Computed values

La5PSb4 [I4/mmm] (+3.6% biaxial strain in the (001) plane, other dimensions held) was studied in PBEsol, where its computed band gap equals 0.0 eV.
Within r2SCAN, CoPdSi [P63/mmc] is found to have a computed band gap of 0.0 eV.
C$_{10}$H$_{10}$I$_{4}$N$_{2}$Pt [#12] was studied in HSE06+D3(BJ), where its computed band gap equals 1.4 eV.
Within HSE06, La$_{4}$NiPdN$_{4}$ [#65] (+3.6% biaxial strain in the (001) plane, other dimensions held) is found to have a computed band gap of 0.0 eV.